BiIn6Ca (space group Cmmm) / DFT-r2SCAN / reflectivity (450 nm) 78 % / reflectivity (550 nm) 82 % / reflectivity (633 nm) 82 % / reflectivity (650 nm) 82 %
VK6Br8 (space group Fm-3m) / DFT-HSE06 / calculated E_gap 3.93 eV